Calculated properties

When the reaction WBr* + H* → W* + HBr* on W(110) is calculated with harmonic transition-state theory on rev-vdW-DF2 (remark: this method missed its lab check on barriers; a lower minimum lies just before the saddle), the log10 of the forward rate constant in s⁻¹ (200 °C, per site at unit coverages) is -13.5, the log10 of the forward rate constant in s⁻¹ (300 °C, per site at unit coverages) is -8.7 and the log10 of the forward rate constant in s⁻¹ (400 °C, per site at unit coverages) is -5.4.
When the dissociation of CH₃NH* into CH₂NH* and H* on Si-terminated hexagonal MoSi₂(101̄1) is calculated with harmonic transition-state theory on optB88-vdW//rev-vdW-DF2 (remark: the same calculation in rev-vdW-DF2 missed its lab check on barriers), the log10 of the forward rate constant in s⁻¹ (200 °C) is -1.3, the log10 of the forward rate constant in s⁻¹ (300 °C) is 1.2, the log10 of the forward rate constant in s⁻¹ (400 °C) is 2.9 and the log10 of the backward rate constant in s⁻¹ (300 °C, per site at unit coverages) is 2.5.
When the SiCl₃F* → SiCl₃* + F* step on ruthenium/silicon-terminated CsCl-type RuSi(110) is calculated with harmonic transition-state theory on optB88-vdW//rev-vdW-DF2 (remark: the same calculation in rev-vdW-DF2 missed its lab check on barriers; the path may rise further; only an estimate, as no saddle converged), the log10 of the forward rate constant in s⁻¹ (200 °C) is 3.7, the log10 of the forward rate constant in s⁻¹ (300 °C) is 5.2, the log10 of the forward rate constant in s⁻¹ (400 °C) is 6.2, the log10 of the backward rate constant in s⁻¹ (300 °C, per site at unit coverages) is -0.6 and the log10 of the reaction probability per collision from the gas (300 °C) is -6.9.
When the reaction Ru(C6H6)(chd)* → Ru(cyclo[CCHCHCHCHCH])(chd)* + H* on Ru(0001) precovered with 1.3 C6H6 per nm² (1.59 nm² cell, chd: 1,3-cyclohexadiene) is calculated with harmonic transition-state theory on rev-vdW-DF2 (remark: this method missed its lab check on clean surfaces' barriers; the barrier may be too high, as the path starts above the reactants' lowest state), the log10 of the forward rate constant in s⁻¹ (200 °C) is 7.4, the log10 of the forward rate constant in s⁻¹ (300 °C) is 8.4, the log10 of the forward rate constant in s⁻¹ (400 °C) is 9.1 and the log10 of the backward rate constant in s⁻¹ (300 °C, per site at unit coverages) is -13.6.
We ran harmonic transition-state theory on RPBE//rev-vdW-DF2 on the reaction AlH(Me-amd)* → AlH* + Me-amd* on Al-terminated RuAl(100) (Me-amd: N,N'-dimethylacetamidinate) and found that its log10 of the forward rate constant in s⁻¹ (200 °C) is 11.4, its log10 of the forward rate constant in s⁻¹ (300 °C) is 11.6, its log10 of the forward rate constant in s⁻¹ (400 °C) is 11.8 and its log10 of the backward rate constant in s⁻¹ (300 °C, per site at unit coverages) is 7.6.
We ran harmonic transition-state theory on RPBE//rev-vdW-DF2 on the elementary step NH₂* + O* → NH* + OH* on Al/Ir-terminated IrAl(110) and found that its log10 of the forward rate constant in s⁻¹ (200 °C, per site at unit coverages) is 3.2, its log10 of the forward rate constant in s⁻¹ (300 °C, per site at unit coverages) is 4.9, its log10 of the forward rate constant in s⁻¹ (400 °C, per site at unit coverages) is 6.1 and its log10 of the backward rate constant in s⁻¹ (300 °C, per site at unit coverages) is 6.5.
When HCl* → Cl* + H* on the Si-terminated (011) facet of RhSi (MnP structure type, axes b < a < c) is calculated with harmonic transition-state theory on rev-vdW-DF2 (remark: this method missed its lab check on barriers), the log10 of the forward rate constant in s⁻¹ (200 °C) is 11.5, the log10 of the forward rate constant in s⁻¹ (300 °C) is 11.6, the log10 of the forward rate constant in s⁻¹ (400 °C) is 11.7, the log10 of the backward rate constant in s⁻¹ (300 °C, per site at unit coverages) is 1.5 and the log10 of the reaction probability per collision from the gas (300 °C) is -0.2.
When the WOCl₄* + SiCl₃* → WOCl₃* + SiCl₄* step on the (112) surface of tetragonal WSi₂ with Si termination is calculated with harmonic transition-state theory on rev-vdW-DF2 (remark: this method missed its lab check on barriers; a lower path, on which other bonds change too, may exist; the barrier may be far too high, as the path may not begin at the reactant's lowest pose; further bonds break past the saddle), the log10 of the forward rate constant in s⁻¹ (200 °C, per site at unit coverages) is -13.6, the log10 of the forward rate constant in s⁻¹ (300 °C, per site at unit coverages) is -9.0 and the log10 of the forward rate constant in s⁻¹ (400 °C, per site at unit coverages) is -5.8.
When the reaction COH* → OH* + C* on Si-terminated IrSi(011) (axes b < a < c) is calculated with harmonic transition-state theory on RPBE//rev-vdW-DF2, the log10 of the forward rate constant in s⁻¹ (200 °C) is 1.9, the log10 of the forward rate constant in s⁻¹ (300 °C) is 3.8, the log10 of the forward rate constant in s⁻¹ (400 °C) is 5.1 and the log10 of the backward rate constant in s⁻¹ (300 °C, per site at unit coverages) is 0.9.
We ran harmonic transition-state theory on optB88-vdW//rev-vdW-DF2 on the reaction AlH2(CH3)* → AlH(CH3)* + H* on Al-terminated Al3Ta(110) (remark: the same calculation in rev-vdW-DF2 missed its lab check on barriers) and found that its log10 of the forward rate constant in s⁻¹ (200 °C) is 6.1, its log10 of the forward rate constant in s⁻¹ (300 °C) is 7.5, its log10 of the forward rate constant in s⁻¹ (400 °C) is 8.5 and its log10 of the reaction probability per collision from the gas (300 °C) is 0.0.
When CHC(CF₃)O(ads) → CC(CF₃)O(ads) + H(ads) on the Rh(111) surface is calculated with harmonic transition-state theory on optB88-vdW//rev-vdW-DF2 (remark: the same calculation in rev-vdW-DF2 missed its lab check on barriers), the log10 of the forward rate constant in s⁻¹ (200 °C) is 7.9, the log10 of the forward rate constant in s⁻¹ (300 °C) is 8.8, the log10 of the forward rate constant in s⁻¹ (400 °C) is 9.5 and the log10 of the backward rate constant in s⁻¹ (300 °C, per site at unit coverages) is 8.2.
We ran harmonic transition-state theory on optB88-vdW//rev-vdW-DF2 on the reaction CH3NC(CH3)NCH2* → CH3NC(CH3)NCH* + H* on Ni(111) (remark: the same calculation in rev-vdW-DF2 missed its lab check on barriers) and found that its log10 of the forward rate constant in s⁻¹ (200 °C) is 7.4, its log10 of the forward rate constant in s⁻¹ (300 °C) is 8.5, its log10 of the forward rate constant in s⁻¹ (400 °C) is 9.2, its log10 of the backward rate constant in s⁻¹ (300 °C, per site at unit coverages) is 7.5 and its log10 of the reaction probability per collision from the gas (300 °C) is 0.0.